First-principles data

With ωB97M-V/SMD//B3LYP-D4 with no outer waters, we obtain for aqueous [Ta(H3SiO4)2(OH)4]⁻ (octahedral, singlet, ligand bound by 2 O, protonated at O ×6; ligand, in any protonation state: silicate) an intrinsic atomic orbital charge on Ta of 1.99 e, a mean intrinsic atomic orbital charge per H3SiO4 ligand of -0.60 e, a mean intrinsic atomic orbital charge per hydroxide ligand of -0.45 e and an intrinsic atomic orbital charge on the most positive H of 0.428 e.